DFT results

Mg-substituted polar orthorhombic Hf0.5Zr0.5O2 with Mg on 3.12% of cation sites and 1.56% of the O sites vacant to compensate it, coherent with the (001) plane of the polar phase at -1% biaxial strain, in its own most stable orientation, one SQS supercell (Zr16Hf15MgO63) / r2SCAN+rVV10 / mean Bader charge on Mg atoms 1.77 e / mean Bader charge on Hf atoms 2.73 e / mean Bader charge on Zr atoms 2.69 e / mean Bader charge on O atoms -1.36 e
Mg-substituted polar orthorhombic HfO2 with Mg on 3.12% of cation sites and 1.56% of the O sites vacant to compensate it, coherent with the (001) plane of the polar phase at -3% biaxial strain, in its own most stable orientation, one SQS supercell (Hf31MgO63) / r2SCAN+rVV10 / mean Bader charge on Mg atoms 1.76 e / mean Bader charge on Hf atoms 2.72 e / mean Bader charge on O atoms -1.37 e